Formula	Space group	Case	Theory	Remark	Result	measured
perovskite KZnF3	Pm-3m	Ga substituting for Zn, 25% Ga	r²SCAN	doubtful: the moment doesn't fit the electron count, so bands are partly filled on this k-mesh	net μ_spin per cell 0.594 Bohr magnetons; largest atomic spin magnetic moment 0.282 Bohr magnetons	-
D022 vanadium trialuminide	-	-	GGA-PBE	-	average DOS within approximately ±0.4 eV of the Fermi level 0.287 states/eV per atom	-
GaAl₂BAs₄	Pm	point defect V_{As}⁰ (site 2 of 4), 32-atom supercell	r²SCAN	-	calculated widest gap in the density of states around E_F 0.379 eV; calculated gap between the highest occupied and lowest unoccupied levels 0.037 eV	-
6H-ZnS	P63mc	(10-10) surface, 4.4 Å film	r²SCAN	-	electron affinity 3.99 eV	ZnS (cubic, F-43m): electron affinity = 3.9 eV (298 K)
GeSi₃	C2/m	(100)-oriented surface, 6.3 Å layer with hydrogen surface passivation	MACE-MPA-0 (machine-learned potential)	-	surface energy γ relative to the bulk crystal and gas-phase H₂ 0.134 J/m^2	-
MoTiSe2Te2	P3m1	neutral Te-on-Se antisite (next to 3 Mo), 24-atom cell	rev-vdW-DF2	-	average DOS within approximately ±0.4 eV of the Fermi level 0.465 states/eV per atom	-
sodium germanate	Cmc2₁	-	GGA-PBEsol	-	mean high-frequency relative permittivity 2.735; static refractive index n(0) averaged over directions 1.654	refractive index = 1.59 (orthorhombic, at 589 nm, single value)
HfSnS₄	P2/m	-	r2SCAN+D3(BJ)	-	a 5.917 angstrom; length of lattice vector b 3.629 angstrom; c lattice constant 6.362 angstrom; volumetric mass density 5.173 g/cm^3; average distance from each atom to its closest neighbor 2.540 angstrom; lattice parameter β (conventional cell) 91.26 °	-
InGaSb2	Cm	-	r²SCAN	-	a 23.35 angstrom; length of lattice vector b 4.490 angstrom; c lattice constant 7.775 angstrom; lattice parameter β (conventional cell) 109.4 °	-
BaPtSb	P-6m2	(11-20)-oriented surface, 4.5-Å-thick slab	GGA-PBEsol	-	work function 3.56 eV	-
Ca2CuO2Cl2	I4/mmm	(100) surface, 5.7 Å film	GGA-PBE	-	average DOS within approximately ±0.2 eV of the Fermi level 0.305 states/eV per atom	-
Bi₃SbS₂Te₄	Cm	(010)-oriented surface, 6.3-Å-thick slab	BLYP	doubtful: it includes the strain energy of another functional's geometry	surface energy σ 0.17 J/m^2	-